First-principles data

## sulfur replacing germanium or silicon at the interface of NiSi0.5Ge0.5(010) on Si0.5Ge0.5(001), 0.81×10¹⁴ per cm²
r²SCAN results
remark: an idealized interface; this method failed its lab check
segregation energy from bulk Si0.5Ge0.5: -1.72 eV
segregation energy from bulk NiSi0.5Ge0.5: -0.71 eV
change in electron barrier height upon doping: -0.01 eV

## C_Si substitutional defect at the Si(111)/C49-TiSi2(131) interface, 0.65×10¹⁴ per cm²
r²SCAN results
remark: another sort of site lies lower; an idealized interface; this method failed its lab check
dopant segregation energy (interface minus Si bulk): -0.39 eV
E_interface − E_bulk(C49-TiSi2) of the dopant: -1.00 eV
change in electron barrier height upon doping: -0.01 eV

## Sb substituting for Si at the C54-TiSi2(111)/Si(001) interface, 1.12×10¹⁴ per cm²
HSE06 results
remark: the reference site may not be converged; an idealized interface; the same calculation in r2SCAN failed its lab check
dopant segregation energy (interface minus Si bulk): -1.07 eV
interface segregation energy relative to bulk C54-TiSi2: -1.05 eV
partition energy between C54-TiSi2 and Si (E in C54-TiSi2 minus E in Si): -0.02 eV

## Si_Al or Si_Ga at the AlAs/GaAs(001) interface, 1.56×10¹⁴ per cm²
r²SCAN results
segregation energy from bulk GaAs: 0.02 eV
segregation energy from bulk AlAs: -0.03 eV
partition energy in AlAs relative to GaAs: 0.05 eV